Calculated properties

With PBE0-D3(BJ)//ωB97X-D3(BJ), we obtain for the gas-phase dissociative ionization e⁻ + PMe2(NEt2) → PMe(NEt2)⁺ + CH3 + 2 e⁻ (remark: not checked against measurements) an E_th (thermochemical, 0 K) of 8.96 eV.
Calculations on the gas-phase dissociative ionization e⁻ + TaCl(OMe) → TaCl + OCH3⁺ (rearranged) + 2 e⁻ with r2SCAN-D4//ωB97X-D3(BJ) (remark: not checked against measurements; a ground state's spin is unsure) yield an E_th (thermochemical, 0 K) of 13.00 eV.
With r2SCAN-D4//ωB97X-D3(BJ), we obtain for the gas-phase dissociative electron attachment e⁻ + CF3CHFCF3 → i-C3F7⁻ + H (parent molecule: 1,1,1,2,3,3,3-heptafluoropropane) (remark: not checked against measurements) an E_th (thermochemical, 0 K) of 1.73 eV.
Calculations on the gas-phase dissociative electron attachment e⁻ + TeEtCl → TeCl⁻ + C2H5 with CCSD(T)//ωB97X-D3(BJ) (remark: not checked against measurements) yield an E_th (thermochemical, 0 K) of -0.14 eV.
With ωB97M-V//ωB97X-D3(BJ), we obtain for the H⁻ + BH(CF3)⁺ ion-pair channel of gas-phase BH2(CF3) under electron impact (remark: not checked against measurements) an E_th (thermochemical, 0 K) of 12.61 eV.
Calculations on the gas-phase dissociative ionization e⁻ + TiCl(OMe)2 → Ti(OMe)2⁺ + Cl + 2 e⁻ with B2GP-PLYP-D3(BJ)//ωB97X-D3(BJ) (remark: not checked against measurements) yield an E_th (thermochemical, 0 K) of 11.23 eV.
Calculations on the gas-phase ion-pair formation e⁻ + GeMe3F → GeMe3⁺ + F⁻ + e⁻ with CCSD(T)//ωB97X-D3(BJ) (remark: not checked against measurements) yield an E_th (thermochemical, 0 K) of 8.81 eV.
With B2GP-PLYP-D3(BJ)//ωB97X-D3(BJ), we obtain for the gas-phase dissociative ionization e⁻ + P(vinyl) → P⁺ + C2H3 + 2 e⁻ (remark: not checked against measurements) an E_th (thermochemical, 0 K) of 13.90 eV.
With PBE0-D3(BJ)//ωB97X-D3(BJ), we obtain for the gas-phase dissociative ionization e⁻ + InMe2(CH2tBu) → InMe2⁺ + CH2tBu + 2 e⁻ (remark: not checked against measurements) an E_th (thermochemical, 0 K) of 8.29 eV.
With ωB97M-V//ωB97X-D3(BJ), we obtain for the gas-phase dissociative electron attachment e⁻ + ScH2(OH) → ScH2 + OH⁻ (remark: not checked against measurements) an E_th (thermochemical, 0 K) of 3.85 eV.
With ωB97M-V//ωB97X-D3(BJ), we obtain for the reaction Fe(CO)2(NO)2(g) + e⁻ → Fe(CO)2(NO)⁺(g) + NO⁻(g) + e⁻ (remark: not checked against measurements; spin-contaminated) an E_th (thermochemical, 0 K) of 8.55 eV.
Calculations on F-atom loss on electron ionization of gaseous TiOF (products: TiO⁺ + F + 2 e⁻) with B2GP-PLYP-D3(BJ)//ωB97X-D3(BJ) (remark: not checked against measurements) yield an E_th (thermochemical, 0 K) of 12.60 eV.